{"formula": "tetragonal NbAs(103) on cubic GaP(110), coincidence cell 2", "xc": "r2SCAN+rVV10", "remark": "this method failed a lab check: work of separation", "work of separation W_sep [J/m2]": 1.02}